{"compound": "Ti2CuAu", "space_group": "P4mm", "method": "r2SCAN meta-GGA", "reflectance (450 nm) [%]": 47, "reflectance (550 nm) [%]": 62, "reflectance (633 nm) [%]": 60, "reflectance (650 nm) [%]": 59}